Calculated properties

| formula | space group | system | theory | remark | result |
|---|---|---|---|---|---|
| Mo thermal ALD on Mo(110) (precursor: Mo(C5H5)(CO)2(NO), reactant: H2O) | - | doses: 10 Pa for 2 s then 100 Pa for 10 s, with 5 s purges | a mean-field microkinetic model on rev-vdW-DF2 (worse than guessing on published processes) | this model missed its lab check; the model has no sink for the precursor's carbon, so any that stays limits growth; saturation is unsure, as dense layers rebuild the surface; self-limited growth, with solid MoC favoured | net Mo growth per cycle (400 °C) 1.5 atoms/nm² |
| bare wurtzite ZnO(10-10) | - | N atom (in H3N2; bonded to H and N, and to Zn of the surface) of the adsorbed product of the step N2H4 → NHNH2* + H* (N2H4 dissociates at a bond to H), coverage 0.75 per nm² | PBEsol ΔSCF on r2SCAN+rVV10 geometries | not checked against measurements; the product may have lower forms | core-level N 1s binding-energy shift (relative to N bonded to 2 H and N in gaseous N2H4) -2.49 eV |
| 4H-SiC | P63mc | Hg on Si's site, 4H polytype, charge -1, spin 1/2, on the hexagonal site of Si, about C1 symmetry, nucleus: Si with 4 C at 1.85 to 1.90 Å, 5.01 Å from the atom with the most spin | r2SCAN on HSE06 geometries | - | net spin on the atom (in its Voronoi cell) 0.012 electrons |
| a bilayer of GaSe-type GaInTe2 (Te-In-Ga-Te from the bottom) on GaSe-type GaInTe2 (Te-Ga-In-Te from the bottom) in AbbA CbbC stacking | - | sites lettered from the bottom, anions in capitals | optB86b-vdW | not checked against measurements; sensitive to the choice of valence shells | energy relative to AbbA BaaB stacking -1.60 meV per unit cell; interlayer spacing between the facing atomic planes 3.242 Å |
| a single Ag adatom at an A step (with a square microfacet) of Ti(0001) | - | - | RPBE | the same calculation in r2SCAN+rVV10 missed its lab check on barriers | hopping barrier on the upper terrace 0.047 eV; hopping barrier along the step's foot 0.175 eV; barrier for descending the step by a hop, from its upper edge 0.452 eV; Ehrlich-Schwoebel barrier by a hop (descent saddle less terrace saddle) 0.469 eV; barrier for descending the step by exchange, from its upper edge 0.683 eV; Ehrlich-Schwoebel barrier by exchange (descent saddle less terrace saddle) 0.699 eV |
| rearranged amorphous SiO2 with OH, then modified by adding 0.7 HCl per nm² | - | recoil ejection of H from the surface, kick along the outward normal to the H atom and not to its ligands, which has 1 H-Cl bond to the surface or its ligands and lies 0.71 Å below the highest atom, 1.45 nm² cell at 0 K | r2SCAN | a learned potential made the glass | length of its H-Cl bond to the surface or its ligands (before the kick) 1.32 Å; Bader charge of the kicked H (before the kick) 0.45 e; mean Bader charge of the Cl bonded to it (before the kick) -0.47 e |
| wurtzite gallium nitride | - | aluminum-on-gallium substitution neighboring a nitrogen self-interstitial, charge +3, C3v symmetry, local vibrational mode: the 2nd highest of 6, 2-fold degenerate | HSE06 at r2SCAN's lattice | may lie within the host's longitudinal optical band | harmonic wavenumber (72-site cell, one k-point) 793 cm-1 |
| non-crystalline In-Ga oxide of metal composition In:Ga = 1:5 | - | O atom (of a hydroxyl; neighbours Ga at 1.87 Å (which has 4 O), In at 2.19 Å (5 O); H at 0.999 Å; 1.0 Å from the defect) at interstitial H (charge +1; as a hydroxyl; nearest metals Ga at 2.4 Å, In at 2.6 Å, Ga at 2.7 Å, Ga at 2.9 Å and Ga at 3.0 Å) | HSE06 on r2SCAN geometries | such values missed their lab check; a learned potential made the glass | quadrupole coupling C_Q of ¹⁷O 6.50 MHz; field-gradient asymmetry η 0.47 |